First-principles data

HgCd$_{3}$STe$_{3}$ (Ima2) by revPBE+D3 -> energy of formation -0.34 eV/atom
wurtzite CdO, +1% biaxial strain parallel to (11$\bar{2}$0) by DFT-PBE -> energy relative to the unstrained cell 0.856 meV/atom, mean in-plane stress, positive in tension 0.888 GPa
Al8P2As3Sb3 (P3m1) by DFT-r2SCAN -> volume 24.6 Å³/atom
monoclinic SnCu$_{2}$S$_{3}$, -3% biaxial (001) strain at constant perpendicular cell length by DFT-PBE -> energy relative to the unstrained cell 20.21 meV/atom, mean in-plane stress, positive in tension -5.381 GPa